DFT results

Fe3AlGe (No. 221); PBEsol; cell volume per atom 16 Å^3/atom
Nb4WC5 (No. 166); MACE-MPA-0 (machine-learned potential); cell volume per atom 11 Å^3/atom
Na3AsSe4 (No. 114); PBEsol; cell volume per atom 24 Å^3/atom
ordered Nb0.25Ta0.75P (No. 6), +2.4% strain applied along the [100] axis; PBEsol; cell volume per atom 16 Å^3/atom